Computed values

At the revPBE+D3(BJ) level, In2PAs (P-4m2) shows a volume of 26.5 Å3/atom. According to SevenNet-l3i5 (machine-learned potential), Pb3F5Cl (Cmc21) (at 4.5 GPa) has a volume of 17.3 Å3/atom. According to PET-OMat-S (machine-learned potential), ZrTiNb2N4 (R3m) has a volume of 11.0 Å3/atom. According to DFT (PBE), YCoGa5 (P4/mmm) has a volume of 17.5 Å3/atom.